{"formula": "wurtzite GaN", "sg": "P6_3mc", "case": "Pd(Ga) center, charge -1, spin 1, about Cs symmetry, nucleus: Ga with 4 N at 1.91 to 1.95 Å, 3.19 Å from the atom with the most spin", "xc": "hybrid DFT (HSE06)", "quadrupole coupling eQVzz/h of ⁶⁹Ga [MHz]": -8.42, "field-gradient asymmetry η": 0.05, "net spin on the atom (in its Voronoi cell) [electrons]": 0.004, "net s spin on the atom (in its PAW sphere) [electrons]": -0.001, "net p spin on the atom (in its PAW sphere) [electrons]": -0.001, "net d spin on the atom (in its PAW sphere) [electrons]": 0.004}
{"formula": "β-Ga2O3", "case": "Zn(Ga)-Zn(Ga) associate, charge -1, spin 1/2, on the Ga site with 4 O at a mean 1.84 Å and the Ga site with 4 O at a mean 1.84 Å, about Cs symmetry, nucleus: Ga with 6 O at 1.95 to 2.02 Å, 3.46 Å from the atom with the most spin", "xc": "hybrid DFT (HSE06)", "quadrupole coupling eQVzz/h of ⁶⁹Ga [MHz]": -12.1, "field-gradient asymmetry η": 0.52, "net spin on the atom (in its Voronoi cell) [electrons]": -0.001, "net p spin on the atom (in its PAW sphere) [electrons]": -0.001}